Computed values

[HSE06 hybrid DFT] defect complex V_O + 2 F near the heterointerface of an amorphous Al2O3 film on amorphous SiO2, 0.6 Å into the a-Al2O3 from interface 1 (remark: one site in one model; shallow levels aren't counted): stable defect charge from VBM to CBM of amorphous Al2O3 = 0.00 e